Simulation summary

Q: What does harmonic transition-state theory on RPBE//rev-vdW-DF2 give for the reaction RuF₅* + AlCl₂* → RuF₄* + AlCl₂F* on the Al/Ru-terminated RuAl(110) surface?
A: The log10 of the forward rate constant in s⁻¹ (200 °C, per site at unit coverages) is 7.4, the log10 of the forward rate constant in s⁻¹ (300 °C, per site at unit coverages) is 8.2, the log10 of the forward rate constant in s⁻¹ (400 °C, per site at unit coverages) is 8.8 and the log10 of the backward rate constant in s⁻¹ (300 °C, per site at unit coverages) is -5.3.